{"formula": "L12 MnNi3", "case": "ε_biax = +1% in the (111) plane, all other strains zero", "xc": "DFT-PBEsol", "average nearest-neighbor distance [angstrom]": 2.486, "shortest center-to-vertex distance in the Ni coordination polyhedron [angstrom]": 2.486, "maximum first-shell bond length around nickel [angstrom]": 2.503}
{"formula": "GaIn2N3", "sg": "No. 156", "xc": "AM05", "remark": "doubtful: it includes the strain energy of another functional's geometry", "formation enthalpy [eV per atom]": -0.19}
{"formula": "alpha-cristobalite SiO2", "case": "(001) biaxial strain, ε = +1.2%", "xc": "DFT-PBE", "strain component in the direction normal to (001) [%]": 0.356}
{"formula": "Al2CuRu", "sg": "No. 123", "xc": "DFT-PBEsol", "density [g/cm³]": 6.944, "average nearest-neighbor distance [angstrom]": 2.562, "lattice parameter a [angstrom]": 3.039, "c [angstrom]": 5.660, "mean bond length between the Cu site and its 8 nearest neighbours [angstrom]": 2.596}
{"formula": "ScSbSe3", "sg": "No. 160", "xc": "DFT (r2SCAN)", "theoretical band gap Eg [eV]": 0.88}
{"formula": "Si2GeO6", "sg": "C222", "case": "-1.6% biaxial strain in the (001) plane", "xc": "rigid-ion Morse (force field)", "E(ε) − E(0) [meV per atom]": 3.159, "avg. in-plane stress (+ = tension) [GPa]": -2.138}
{"formula": "Na4Br3Cl", "sg": "Pm-3m", "xc": "PET-MAD-S 1.6 (machine-learned potential)", "lowest zone-centre optic mode frequency (negative when imaginary) [cm-1]": 56.60}
{"formula": "zinc-blende Si0.5Ge0.5", "case": "(001) biaxial strain, ε = -0.5%", "xc": "Tersoff (force field)", "E(ε) − E(0) [meV per atom]": 0.513, "avg. in-plane stress (+ = tension) [GPa]": -0.776}